Calculated properties

r2SCAN+rVV10 run on cluster of 4 In atoms on a single layer of 1T-SnS2, lowest-energy 2D structure, lying flat finished: d_min(In-In) in the cluster = 3.74 Å, minimum distance to surface S atoms = 2.81 Å, total Bader charge of the cluster = 2.47 e, Hirshfeld net spin population N↑ − N↓ of the cluster = 0.0 μ_B, cluster–support adhesion energy, E_adh (gas-phase cluster fixed in the adsorbed geometry as reference, positive for binding) = 5.90 eV